Crystal  Space group  Theory  Compression modulus [GPa]
cubic Pt7In  Fm-3m  PET-MAD-S 1.6 (machine-learned potential)  206
hexagonal V3Ag4  P6/mmm  PET-MAD-S 1.6 (machine-learned potential)  112
rhombohedral BaCu2Si  R-3m  GGA-PBEsol  65
cubic HfNiCuIn  F-43m  PET-OMat-S (machine-learned potential)  133
rhombohedral Pb4SnSTe4  R-3m  GGA-PBEsol  48
rhombohedral SrAg2Al  R3m  MACE-MPA-0 (machine-learned potential)  36
rhombohedral NaSrP  R-3m  PET-OMat-S (machine-learned potential)  31
trigonal HfZrTiN3  P-3m1  GGA-PBEsol  275